{"compound": "tetragonal francium sodium hydride (FrNaH2)", "space_group": "P4/nmm", "system": "neutral interstitial H, 32 atoms per supercell", "method": "r2SCAN", "remark": "doubtful: the cell's symmetry or starting geometry may have kept it from a lower structure", "total spin magnetic moment of the cell [Bohr magnetons]": 1, "largest single-site spin moment (m_max) [Bohr magnetons]": 0.698}
{"compound": "CoC14N2H18O5", "space_group": "Pm", "system": "Cl substituting for O (site 1 of 5), 1 in 5", "method": "LDA", "remark": "doubtful: the moment doesn't fit the electron count, so bands are partly filled on this k-mesh", "total spin magnetic moment of the cell [Bohr magnetons]": 2.297, "largest single-site spin moment (m_max) [Bohr magnetons]": 2.280}
{"compound": "BiSb2GaSe6", "system": "neutral vacancy on the Sb sublattice (5-fold site) in a sheet, 20 atoms per supercell", "method": "PBEsol", "total spin magnetic moment of the cell [Bohr magnetons]": 1, "largest single-site spin moment (m_max) [Bohr magnetons]": 0.249}
{"compound": "CsYIn2Cl6", "space_group": "R3", "system": "Hg substituting for In (site 2 of 2), 1 in 6", "method": "PBEsol", "total spin magnetic moment of the cell [Bohr magnetons]": 1, "largest single-site spin moment (m_max) [Bohr magnetons]": 0.312}
{"compound": "monoclinic BaMnAs2O8", "space_group": "C2/m", "system": "neutral interstitial H atom, 36 atoms per supercell", "method": "PBEsol", "remark": "not the ground state", "total spin magnetic moment of the cell [Bohr magnetons]": 8, "largest single-site spin moment (m_max) [Bohr magnetons]": 2.267}
{"compound": "monoclinic Mg2GeSiO6", "space_group": "P2_1/c", "system": "neutral vacancy on the Ge sublattice, 40 atoms per supercell", "method": "r2SCAN", "total spin magnetic moment of the cell [Bohr magnetons]": 4, "largest single-site spin moment (m_max) [Bohr magnetons]": 0.532}
{"compound": "SrS2", "space_group": "C2/c", "system": "N substituting for S, 1 in 16", "method": "optPBE-vdW", "total spin magnetic moment of the cell [Bohr magnetons]": 1, "largest single-site spin moment (m_max) [Bohr magnetons]": 0.408}
{"compound": "CaIn2PbBr6", "space_group": "R3", "system": "neutral In vacancy (site 2 of 2), 30-atom cell", "method": "r2SCAN", "total spin magnetic moment of the cell [Bohr magnetons]": 1, "largest single-site spin moment (m_max) [Bohr magnetons]": 0.373}
{"compound": "cubic aluminum nitride (AlN)", "space_group": "F-43m", "system": "Hf-for-Al substitution, dopant: Hf, 6.25%", "method": "HSE06", "remark": "doubtful", "total spin magnetic moment of the cell [Bohr magnetons]": 0.000, "largest single-site spin moment (m_max) [Bohr magnetons]": 0.000}
{"compound": "hexagonal Y3CuGeS7", "space_group": "P6_3", "system": "As-for-S substitution (site 3 of 3), 1 out of 14", "method": "r2SCAN", "total spin magnetic moment of the cell [Bohr magnetons]": 1, "largest single-site spin moment (m_max) [Bohr magnetons]": 0.247}
{"compound": "cubic perovskite SrSiO3", "system": "Gd-for-Sr substitution, 1 out of 8", "method": "PBEsol", "remark": "doubtful", "total spin magnetic moment of the cell [Bohr magnetons]": 6.52, "largest single-site spin moment (m_max) [Bohr magnetons]": 6.634}
{"compound": "monoclinic CaMoSiO5", "space_group": "C2/c", "system": "Al-for-Si substitution, 1 out of 4", "method": "r2SCAN", "total spin magnetic moment of the cell [Bohr magnetons]": 7, "largest single-site spin moment (m_max) [Bohr magnetons]": 1.087}
{"compound": "orthorhombic titanium palladium indium antimonide (Ti2Pd2InSb)", "space_group": "Fdd2", "system": "neutral vacancy on the Ti sublattice, 24 atoms per supercell", "method": "HISS", "remark": "doubtful", "total spin magnetic moment of the cell [Bohr magnetons]": 4, "largest single-site spin moment (m_max) [Bohr magnetons]": 1.110}
{"compound": "Mg2MnCl6", "system": "O substituting for Cl (next to 1 Mg and 2 Mn) in a sheet, 1 in 18", "method": "PBEsol", "total spin magnetic moment of the cell [Bohr magnetons]": 14, "largest single-site spin moment (m_max) [Bohr magnetons]": 4.432}
{"compound": "Mg2VO3", "space_group": "Immm", "system": "neutral Mg vacancy, 48-atom cell", "method": "r2SCAN", "remark": "doubtful: the moment doesn't fit the electron count, so bands are partly filled on this k-mesh", "total spin magnetic moment of the cell [Bohr magnetons]": 0.533, "largest single-site spin moment (m_max) [Bohr magnetons]": 2.280}
{"compound": "cubic scandium vanadium fluoride (ScVF6)", "space_group": "Fm-3m", "system": "neutral vacancy on the Sc sublattice, 32 atoms per supercell", "method": "HSE06", "total spin magnetic moment of the cell [Bohr magnetons]": 5, "largest single-site spin moment (m_max) [Bohr magnetons]": 1.870}
{"compound": "monoclinic Ga2Al6As5Sb3", "space_group": "Cm", "system": "neutral vacancy on the As sublattice (site 3 of 5), 32 atoms per supercell", "method": "HSE06", "remark": "doubtful", "total spin magnetic moment of the cell [Bohr magnetons]": 0.000, "largest single-site spin moment (m_max) [Bohr magnetons]": 0.000}
{"compound": "cubic rubidium magnesium chloride (RbMgCl3)", "space_group": "Pm-3m", "system": "Cu-for-Mg substitution, 1 out of 7", "method": "r2SCAN", "total spin magnetic moment of the cell [Bohr magnetons]": 1, "largest single-site spin moment (m_max) [Bohr magnetons]": 0.592}
{"compound": "tetragonal magnesium cadmium zinc telluride (Mg2CdZn2Te5)", "space_group": "I-4m2", "system": "Sb-for-Mg substitution, 1 out of 6", "method": "BEEF-vdW", "total spin magnetic moment of the cell [Bohr magnetons]": 1, "largest single-site spin moment (m_max) [Bohr magnetons]": 0.231}
{"compound": "kyanite (Al2SiO5)", "system": "Ir-for-Si substitution (site 2 of 2), 1 out of 4", "method": "MS-B86bl", "total spin magnetic moment of the cell [Bohr magnetons]": 1, "largest single-site spin moment (m_max) [Bohr magnetons]": 0.644}
{"compound": "rhombohedral indium gallium phosphide (In5Ga2P7)", "space_group": "R3m", "system": "Sn-for-Ga substitution (site 1 of 2), 1 out of 6", "method": "LDA", "remark": "doubtful", "total spin magnetic moment of the cell [Bohr magnetons]": 0.370, "largest single-site spin moment (m_max) [Bohr magnetons]": 0.079}
{"compound": "monoclinic VP2O7", "space_group": "C2/c", "system": "Nb-for-vanadium substitution, 1 out of 4", "method": "r2SCAN", "total spin magnetic moment of the cell [Bohr magnetons]": 4, "largest single-site spin moment (m_max) [Bohr magnetons]": 0.805}
{"compound": "rhombohedral Hg3ZnSeTe3", "space_group": "R3m", "system": "Bi-for-Te substitution (next to 4 Hg), 1 out of 12", "method": "revPBE0", "remark": "doubtful", "total spin magnetic moment of the cell [Bohr magnetons]": 0.003, "largest single-site spin moment (m_max) [Bohr magnetons]": 0.002}
{"compound": "In4Se3S", "system": "neutral vacancy on the In sublattice (site 3 of 8) in a sheet, 32 atoms per supercell", "method": "r2SCAN", "remark": "doubtful: the cells may differ in a second way, such as a distortion that only some of them made, so their differences needn't come from the stated change", "total spin magnetic moment of the cell [Bohr magnetons]": 0.333, "largest single-site spin moment (m_max) [Bohr magnetons]": 0.029}